{"formula": "CrLiNaO4", "sg": "Cmcm", "xc": "DFT (PBE)", "mean atomic volume [Å3/atom]": 13.1}
{"formula": "BaCdAu2C6N6", "sg": "Imm2", "xc": "r2SCAN meta-GGA", "mean atomic volume [Å3/atom]": 24.1}